Computed values

Q: What does transition-state theory on HSE06-D3(BJ)//r²SCAN+rVV10 give for Mo(CO)6 adsorbed on a full inhibitor layer of hexanethiol (bound by HexSH + OH* → C6H13S* + H2O; 4.5 per nm²), less one molecule per cell, on amorphous Al$_{2}$O$_{3}$ with 7.2 OH/nm² (surface cell area 1.11 nm²) (remark: not checked against measurements; one patch of a glass that a learned potential made; the slab has a lower form; with estimated vibrations)?
A: The Arrhenius activation energy of molecular desorption at 250 °C is 0.46 eV, the log10 of the rate constant for non-dissociative desorption in s⁻¹ at 150 °C is 10.9, the log10 of the rate constant for non-dissociative desorption in s⁻¹ at 250 °C is 12.0 and the log10 of the rate constant for non-dissociative desorption in s⁻¹ at 350 °C is 12.7.

Task: estimate the transition-state theory on optB88-vdW//r²SCAN+rVV10 result for dichlorobis(cyclopentadienyl)hafnium adsorbed on a full inhibitor layer of acetic acid (bound by AcOH + OH* → C2H3O2* + H2O; 6.7 per nm²) on amorphous HfO$_{2}$ with 6.7 OH/nm² (surface cell area 1.19 nm²) (remark: not checked against measurements; one patch of a glass that a learned potential made; with estimated vibrations).
Answer: Arrhenius activation energy of molecular desorption at 250 °C 1.02 eV, log10 of the rate constant for non-dissociative desorption in s⁻¹ at 150 °C 5.4, log10 of the rate constant for non-dissociative desorption in s⁻¹ at 250 °C 7.8 and log10 of the rate constant for non-dissociative desorption in s⁻¹ at 350 °C 9.3